DFT results

La₂CoIn in Cmcm was studied in PET-OMat-S (machine-learned potential), where its volume per atom equals 27.5 A^3/atom.

Within PET-OMat-S (machine-learned potential), Mg₄GaSn₅ in P4/mmm is found to have a volume per atom of 24.1 A^3/atom.

HfTiSi₄ in Pmma was studied in DFT-PBEsol, where its volume per atom equals 14.9 A^3/atom.

HfTiSe₄ in P2/m was studied in DFT (LDA), where its volume per atom equals 21.4 A^3/atom.